Simulation summary

Formula & Case & Theory & Remark & E$_{coads}$ of both molecules before reaction, negative = bound [eV] & Energy of reaction between isolated reactants and isolated products [eV] & pre-desorption reaction energy, from separated reactants to adsorbed products [eV] & E$_{des}$ (both gaseous products together) [eV] \\
\hline
SiO$_{2}$(101) surface (α-cristobalite) bearing 4.9 OH/nm² as single silanols & reaction O-AlCl2* + H2O + H2O → O-AlCl(OH)* + HCl + H2O (co-reactant's ligand exchange; following O-H* + AlCl3 → O-AlCl2* + HCl; the grafted Al is bonded to one O and one OH of the surface), 1.63 nm² slab cell & RPBE//r²SCAN+rVV10 & not checked against measurements & -1.17 & 0.09 & -0.14 & 0.23 \\